DFT results

[ωB97M-V//ωB97X-D3(BJ)] gas-phase ion-pair formation e⁻ + SnF4(NMe3) → SnF4⁻ + NMe3⁺ + e⁻ (remark: not checked against measurements): thermochemical threshold energy at 0 K = 6.73 eV
[r2SCAN meta-GGA] amorphous In-Zn-O with In:Zn = 1:5, Zn atom (bonded to 4 O; 3.53 Å from the defect) at interstitial H (charge +1; as a hydroxyl; nearest metals Zn at 2.5 Å, Zn at 2.5 Å, Zn at 2.6 Å, Zn at 2.7 Å and Zn at 2.8 Å) (remark: such values missed their lab check; a learned potential made the glass; includes a lasting rearrangement of the glass): quadrupole coupling C_Q of ⁶⁷Zn = 29.3 MHz, field-gradient asymmetry η = 0.50
[r2SCAN+rVV10] CO adsorbed on bare wurtzite ZnO(10-10), coverage 0.75 per nm², intact: shortest bond from adsorbate C to surface Zn = 2.10 Å, largest change in C-O bond length on adsorption = -0.002 Å
[r2SCAN+rVV10] fully strained (unrelaxed in-plane) epitaxial Rh layer on Nb(110) (remark: this method missed its lab check on wetting): energy per atom to add monolayer 1 from the unstrained bulk metal (negative if it wets) = -0.52 eV, energy per atom to add monolayer 2 from the unstrained bulk metal = 0.66 eV, energy per atom to add monolayer 3 from the unstrained bulk metal = 0.26 eV, change in surface energy from the first monolayer, against the bulk metal = -1.08 J/m², binding energy per atom of the first monolayer against free atoms (positive if bound) = 6.31 eV, energy per atom to bury the first monolayer under the substrate's top layer = 0.17 eV
[DFT (PBEsol)] MoSi2-type Ti2Pd (I4/mmm), r2SCAN structure: product ρλ of resistivity and mean free path (constant mean free path, along a) = 10.3 ×10⁻¹⁶ Ω m², product ρλ of resistivity and mean free path (constant mean free path, along c) = 13.3 ×10⁻¹⁶ Ω m², product ρλ of resistivity and mean free path (constant mean free path, from the conductivity's mean over directions) = 11.2 ×10⁻¹⁶ Ω m²
[rev-vdW-DF2//r2SCAN+rVV10] a-Al2O3 surface, F surface density 7.2 nm⁻², reaction Al* + 3 F* + Al(CH3)3(g) → Al vacancy + AlF2(CH3)(g) + AlF(CH3)2(g) at a top Al atom (originally bonded to 2 O and 2 F), 1.11 nm² surface cell (remark: r2SCAN+rVV10 missed its lab check on which materials etch; one patch of a glass that a learned potential made; the surface is metastable, as it has a lower form): overall reaction energy per atom removed = 2.33 eV
[rev-vdW-DF2] C2H2* → 2 CH* on Mo(111) (remark: the saddle has no imaginary mode on a rigid slab): C-C distance in the transition state (breaking bond) = 3.04 Å, net Bader charge on the adsorbate in the transition state = -1.85 e, zero-point correction to the forward barrier = -0.08 eV
[r2SCAN on HSE06 geometries] 4H-SiC, complex of interstitial oxygen and a vacancy on the silicon sublattice, 4H polytype, charge +1, spin 1/2, on the hexagonal site of Si, about Cs symmetry, nucleus: Si with 4 C at 1.87 to 1.90 Å, 4.57 Å from the atom with the most spin, mean of 2 alike (remark: a lower, rearranged state exists): net spin on the atom (in its Voronoi cell) = 0.008 electrons
[HSE06-D3(BJ)//r2SCAN+rVV10] amorphous SiO2 with 4.1 OH/nm², reaction C4H12NOSi* + H* → C4H13NOSi at a full inhibitor layer of bis(dimethylamino)dimethylsilane (bound by SiMe2(NMe2)2 + H* → SiC4H12N* + C2H7N; 2.1 per nm²), 1.45 nm² supercell (remark: r2SCAN+rVV10 missed its lab check on layers' densities and losses; one patch of a glass that a learned potential made; the adsorbed product is no minimum; the slab has a lower form): reaction energy (to the adsorbed products) = 1.77 eV, desorption energy of the gaseous product = 0.67 eV
[scalar-relativistic PBE0] an isolated pair of neutral Br and Sb atoms, lowest electronic state found, relative to the separate atoms (remark: not checked against measurements): interaction energy (0.7 Å apart) = 890.4 eV, interaction energy (0.8 Å apart) = 542.6 eV, interaction energy (0.9 Å apart) = 333.8 eV, interaction energy (1 Å apart) = 211.6 eV, interaction energy (1.1 Å apart) = 138.4 eV, interaction energy (1.2 Å apart) = 92.30 eV
[RPBE] Cu3Al (Pmmn, #59), vacancy on the aluminum sublattice, in the setting with a < b (remark: the same calculation in r2SCAN missed its lab check on diffusion in compounds; its lowest form is Cu vacancy plus Cu on Al's site): migration barrier (along a) = 0.93 eV, activation energy of diffusion, formation plus migration (along a, stoichiometric crystal at 300 °C) = 2.12 eV, migration barrier counted from the lowest metastable state on its path (along a) = 0.91 eV, saddle-point energy relative to the unreconstructed defect (along a) = 0.83 eV, migration barrier (along b) = 0.93 eV, activation energy of diffusion, formation plus migration (along b, stoichiometric crystal at 300 °C) = 2.12 eV
[LC-ωPBE-D3(BJ)/SMD//B3LYP-D4] aqueous cleavage of the B-O bond of B(OH)2-OSi(OH)3 (a cluster model of borosilicate glass) by two HF, reactants plus 3 explicit H2O, preformed etchant complex conc. 1 M, associative mechanism (remark: this method missed its lab check): Gibbs energy of the product complex relative to the separated reactants (25 °C) = 0.6 kJ/mol